Simulation summary

Q: What does HSE06 on r2SCAN geometries give for an O atom (bonded to 2 In and 1 Ga; 2.82 Å from the defect) at an O vacancy (charge 0; the missing O was bonded to 1 In and 3 Ga; nearest metals Ga at 1.6 Å, Ga at 1.7 Å, Ga at 2.3 Å, In at 2.7 Å and Ga at 3.2 Å) in amorphous indium gallium oxide with an atomic In:Ga ratio of 1:2 (remark: such values missed their lab check; a learned potential made the glass)?
A: The nuclear quadrupole coupling constant C_Q of ¹⁷O is 5.28 MHz.

Task: estimate the LAK on r2SCAN geometries result for an O atom (bonded to 2 In and 2 Zn; 2.98 Å from the defect) at interstitial H (charge +1; as a hydroxyl; nearest metals Zn at 2.4 Å, Zn at 2.4 Å, Zn at 2.5 Å, Zn at 2.6 Å and Zn at 2.7 Å) in amorphous indium zinc oxide with an atomic In:Zn ratio of 1:5 (remark: such values missed their lab check; a learned potential made the glass; includes a lasting rearrangement of the glass).
Answer: nuclear quadrupole coupling constant C_Q of ¹⁷O -2.10 MHz

Q: What does r2SCAN give for an O atom (bonded to 3 In; 3.55 Å from the defect) at an O vacancy holding one H (charge -1; as H on metal; the missing O was bonded to 3 In; nearest metals In at 1.7 Å, In at 1.9 Å, In at 2.2 Å, In at 3.3 Å and In at 3.7 Å) in amorphous In-Zn oxide (In:Zn = 2:1) (remark: such values missed their lab check; a learned potential made the glass; it may ionize in a larger cell; metals trap two of the electrons, and in HSE06 such forms are almost never as stable as charge +1)?
A: The nuclear quadrupole coupling constant C_Q of ¹⁷O is 5.18 MHz and the quadrupolar asymmetry parameter η_Q is 0.77.

Task: estimate the r2SCAN result for an O atom (bonded to 3 In and 1 Zn; 2.42 Å from the defect) at an O vacancy (charge +2; the missing O was bonded to 2 In and 1 Zn; nearest metals Zn at 2.2 Å, In at 2.6 Å, In at 2.6 Å, Zn at 2.9 Å and In at 3.1 Å) in amorphous multicomponent oxide with In, Ga and Zn cations in a mole ratio of 3:1:2 (remark: such values missed their lab check; a learned potential made the glass).
Answer: nuclear quadrupole coupling constant C_Q of ¹⁷O -1.31 MHz and quadrupolar asymmetry parameter η_Q 0.57

Task: estimate the HSE06 on r2SCAN geometries result for an O atom (neighbours Zn at 1.89 Å (which has 4 O), Zn at 2.02 Å (4 O), Ga at 2.02 Å (5 O), Zn at 2.03 Å (4 O); 3.12 Å from the defect) at an O vacancy with one H 3.6 Å away (charge -1; as H on metal; the missing O was bonded to 4 Zn; the metals nearest to the vacant site are Zn at 1.6 Å, In at 1.6 Å, Zn at 1.9 Å, Zn at 3.3 Å and Zn at 3.5 Å) in amorphous multicomponent oxide with In, Ga and Zn cations in a mole ratio of 1:3:6 (remark: such values missed their lab check; a learned potential made the glass; metals trap two of the electrons, and in HSE06 such forms are almost never as stable as charge +1).
Answer: nuclear quadrupole coupling constant C_Q of ¹⁷O -1.60 MHz and quadrupolar asymmetry parameter η_Q 0.22

Task: estimate the HSE06 on r2SCAN geometries result for an O atom (bonded to 1 Ga and 3 Zn at 1.87 to 2.15 Å) in amorphous gallium zinc oxide with an atomic Ga:Zn ratio of 1:5 (defect-free, melt-quenched sample 5) (remark: such values missed their lab check; a learned potential made the glass).
Answer: nuclear quadrupole coupling constant C_Q of ¹⁷O 3.14 MHz

Task: estimate the r2SCAN result for an O atom (bonded to 2 In and 2 Zn; 3.80 Å from the defect) at an O vacancy (charge 0; the missing O was bonded to 1 In, 1 Ga and 1 Zn; nearest metals In at 1.8 Å, Ga at 2.5 Å, Zn at 2.6 Å, Zn at 2.7 Å and In at 3.3 Å) in amorphous multicomponent oxide with In, Ga and Zn cations in a mole ratio of 3:2:1 (remark: such values missed their lab check; a learned potential made the glass; it may ionize in a larger cell).
Answer: nuclear quadrupole coupling constant C_Q of ¹⁷O -3.02 MHz and quadrupolar asymmetry parameter η_Q 0.30

Q: What does r2SCAN give for an O atom (of a hydroxyl; neighbours Zn at 1.94 Å (which has 5 O), Zn at 1.97 Å (5 O); H at 0.966 Å; 0.97 Å from the defect) at interstitial H (charge -1; as a hydroxyl; nearest metals Zn at 2.3 Å, Zn at 2.4 Å, Ga at 2.7 Å, Zn at 2.9 Å and Ga at 3.0 Å) in amorphous In-Ga-Zn oxide (In:Ga:Zn = 2:1:3) (remark: such values missed their lab check; a learned potential made the glass; it may ionize in a larger cell; metals trap two of the electrons, and in HSE06 such forms are almost never as stable as charge +1)?
A: The nuclear quadrupole coupling constant C_Q of ¹⁷O is -7.54 MHz and the quadrupolar asymmetry parameter η_Q is 0.61.

Q: What does LAK on r2SCAN geometries give for an O atom (bonded to 3 Ga; 2.64 Å from the defect) at an O vacancy holding one H (charge +1; as H on metal; the missing O was bonded to 1 Ga and 2 Zn; nearest metals Ga at 1.7 Å, Zn at 1.9 Å, Zn at 3.3 Å, Zn at 3.3 Å and Ga at 3.3 Å) in amorphous gallium zinc oxide with an atomic Ga:Zn ratio of 1:2 (remark: such values missed their lab check; a learned potential made the glass)?
A: The nuclear quadrupole coupling constant C_Q of ¹⁷O is 5.62 MHz.

Q: What does HSE06 on r2SCAN geometries give for an O atom (of a hydroxyl; neighbours In at 2.17 Å (which has 6 O), In at 2.21 Å (6 O), In at 2.63 Å (5 O); H at 0.972 Å; 0.97 Å from the defect) at an O vacancy with two H 2.2 and 4.7 Å away (charge +2; as one H on metal and a hydroxyl; the missing O was bonded to 2 In, 1 Ga and 1 Zn; the metals nearest to the vacant site are Zn at 2.0 Å, Ga at 2.1 Å, In at 2.5 Å, In at 2.9 Å and Ga at 3.2 Å) in amorphous multicomponent oxide with In, Ga and Zn cations in a mole ratio of 1:2:1 (remark: such values missed their lab check; a learned potential made the glass)?
A: The nuclear quadrupole coupling constant C_Q of ¹⁷O is -6.22 MHz and the quadrupolar asymmetry parameter η_Q is 0.22.

Q: What does r2SCAN give for an O atom (bonded to 3 Ga; 2.91 Å from the defect) at an O vacancy with one H 2.5 Å away (charge +1; as H on metal; the missing O was bonded to 3 Ga; the metals nearest to the vacant site are Ga at 1.8 Å, Ga at 2.2 Å, Ga at 2.3 Å, Zn at 2.8 Å and Ga at 3.1 Å) in amorphous multicomponent oxide with In, Ga and Zn cations in a mole ratio of 1:4:1 (remark: such values missed their lab check; a learned potential made the glass)?
A: The nuclear quadrupole coupling constant C_Q of ¹⁷O is 5.33 MHz and the quadrupolar asymmetry parameter η_Q is 0.07.

Task: estimate the HSE06 on r2SCAN geometries result for an O atom (bonded to 4 In at 2.12 to 2.49 Å) in amorphous multicomponent oxide with In, Ga and Zn cations in a mole ratio of 10:1:1 (defect-free, melt-quenched sample 6) (remark: such values missed their lab check; a learned potential made the glass).
Answer: nuclear quadrupole coupling constant C_Q of ¹⁷O -3.48 MHz

Q: What does HSE06 on r2SCAN geometries give for an O atom (bonded to 1 In and 2 Ga; 3.20 Å from the defect) at interstitial H (charge -1; as a hydroxyl; nearest metals Ga at 2.4 Å, In at 2.6 Å, Ga at 2.7 Å, Ga at 2.9 Å and Ga at 2.9 Å) in amorphous In-Ga oxide (In:Ga = 1:5) (remark: such values missed their lab check; a learned potential made the glass; metals trap two of the electrons, and in HSE06 such forms are almost never as stable as charge +1)?
A: The nuclear quadrupole coupling constant C_Q of ¹⁷O is 5.22 MHz.

Task: estimate the r2SCAN result for an O atom (neighbours Ga at 1.97 Å (which has 5 O), In at 2.13 Å (6 O), In at 2.13 Å (6 O), In at 2.60 Å (5 O); 2.71 Å from the defect) at an O vacancy holding two H (charge 0; as two H on metals; the missing O was bonded to 4 In; nearest metals In at 2.1 Å, In at 2.2 Å, In at 2.4 Å, In at 2.6 Å and In at 3.8 Å) in amorphous multicomponent oxide with In, Ga and Zn cations in a mole ratio of 3:1:1 (remark: such values missed their lab check; a learned potential made the glass; the structure isn't a minimum in HSE06).
Answer: nuclear quadrupole coupling constant C_Q of ¹⁷O 2.88 MHz and quadrupolar asymmetry parameter η_Q 0.55

Q: What does LAK on r2SCAN geometries give for an O atom (bonded to 3 Ga; 2.69 Å from the defect) at an O vacancy holding one H (charge +1; as H on metal; the missing O was bonded to 3 Ga; nearest metals Ga at 1.7 Å, Ga at 1.9 Å, Ga at 2.3 Å, Ga at 3.0 Å and Ga at 3.7 Å) in amorphous Ga2O3 (remark: such values missed their lab check; a learned potential made the glass)?
A: The nuclear quadrupole coupling constant C_Q of ¹⁷O is 5.57 MHz.

Q: What does HSE06 on r2SCAN geometries give for an O atom (bonded to 2 In, 1 Ga and 1 Zn; 2.94 Å from the defect) at an O vacancy with one H 2.3 Å away (charge -1; as H on metal; the missing O was bonded to 3 In and 1 Ga; the metals nearest to the vacant site are In at 1.9 Å, In at 1.9 Å, Ga at 2.1 Å, In at 2.6 Å and Ga at 3.6 Å) in InGaZnO₄ in the amorphous state (remark: such values missed their lab check; a learned potential made the glass; it may ionize in a larger cell; metals trap two of the electrons, and in HSE06 such forms are almost never as stable as charge +1)?
A: The nuclear quadrupole coupling constant C_Q of ¹⁷O is 3.78 MHz.